DFT results

formula; space group; case; functional; ΔHf [eV atom⁻¹]
Ga4SnO8; C2/m; -; DFT (r2SCAN); -2.03
K₄SnO₄; No. 2; -; DFT (r2SCAN); -1.68
Sr₃Cu₂O₄I₂; No. 139; -; r²SCAN+rVV10; -2.00
Nb₂VO₆; No. 136; -; r²SCAN+U; -2.87
AlAs₀.₁₀₈P₀.₈₉₂; No. 216; random mixed crystal; DFT (r2SCAN); -0.73
Al0.75Sc0.25N; P63mc; random alloy; DFT (r2SCAN); -1.64
Zn₀.₃₅Mg₀.₆₅WO₄; No. 13; random mixed crystal; DFT (r2SCAN); -2.48
Ca₂Fe₇O₁₁; No. 12; -; DFT (r2SCAN); -1.92
SnTe₀.₂₅₉S₁.₇₄₁; No. 164; random mixed crystal; r²SCAN+rVV10; -0.45
CaAuZn; Imma; random alloy; DFT (r2SCAN); -0.61
Cu2NiO3; Pmmn; -; r²SCAN+U; -0.93
HgSbAs; No. 12; -; r²SCAN+rVV10; 0.11
Ba₃InN; No. 2; -; r²SCAN+rVV10; -0.56
ZrCoP; Pnma; -; DFT (r2SCAN); -1.14
La₀.₅Sc₀.₅Pd₃; No. 221; random mixed crystal; DFT (r2SCAN); -0.83
Ti₂AlC₀.₂₅N₀.₇₅; No. 194; random mixed crystal; DFT (r2SCAN); -1.17